aqueous [Hf(C₅H₉NO₂)(OH)₄(H₂O)] complex, octahedral, singlet, ligand bound by 1 carboxyl O, protonated at amine N; ligand, in any protonation state: L-prolinate | ωB97M-V/SMD//B3LYP-D4 with no outer waters | intrinsic atomic orbital (IAO) charge of the Hf atom 1.67 e | intrinsic atomic orbital charge on the L-prolinate ligand 0.32 e | mean IAO partial charge on the OH ligands -0.52 e | IAO charge on the water ligand 0.08 e | maximum hydrogen IAO charge 0.422 e